With rVV10, we obtain for CaMn2O8 (space group P-3m1) a formation energy of -1.78 eV per atom.
With vdW-DF, we obtain for Ag3VTe4 (space group P-43m, No. 215) a formation energy of -0.06 eV per atom.
With DFT (LDA), we obtain for Mo4B2SnGe (space group P-6m2, No. 187) a formation energy of -0.24 eV per atom.
With DFT (LDA), we obtain for LaAlB2O6 (space group R-3, No. 148) a formation energy of -3.23 eV per atom.
Calculations on LaMnGe (space group P4/nmm, No. 129) with TM yield a formation energy of -0.54 eV per atom.
With DFT (r2SCAN), we obtain for In2Ga3P3TeSe2 (space group Pmm2, No. 25) a formation energy of -0.52 eV per atom.
Calculations on Ca2SnGeSe4 (space group P2/m, No. 10) with DFT (r2SCAN) yield a formation energy of -1.23 eV per atom.
With hybrid DFT (HSE06), we obtain for MgTiRhGa (space group F-43m, No. 216) a formation energy of -0.64 eV per atom.
With PET-OMat-S (machine-learned potential), we obtain for NbPt2 (space group I4/mmm, No. 139) a formation energy of -0.66 eV per atom.
With RPA@r2SCAN, we obtain for TiPtS2Se2 (space group P3m1, No. 156) a formation energy of -0.88 eV per atom.
With mBEEF, we obtain for Li2HfCl6 (space group R-3) (remark: doubtful: it includes the strain energy of another functional's geometry) a formation energy of -2.09 eV per atom.
Calculations on Sr3Zn4 (space group Immm) with DFT (r2SCAN) yield a formation energy of -0.22 eV per atom.
With DFT (r2SCAN), we obtain for Al2S3 (space group Cc, No. 9) a formation energy of -1.26 eV per atom. Measurements on Al2S3 (P61) find a formation enthalpy of -724 kJ/mol (single crystal, 298 K).
Calculations on SrCu2 (space group Fd-3m) with optPBE-vdW yield a formation energy of -0.02 eV per atom.
With DFT (r2SCAN), we obtain for Hf6Sc2In (space group Immm, No. 71) a formation energy of -0.04 eV per atom.
With r2SCAN+D3(BJ), we obtain for ZrMo3S6Te2 (space group P3m1) a formation energy of -0.95 eV per atom.